First-principles data

Formula  Symmetry  Functional  Volume [Å³/atom]
TiAl3N4  P-43m  PET-MAD-S 1.6 (machine-learned potential)  10.9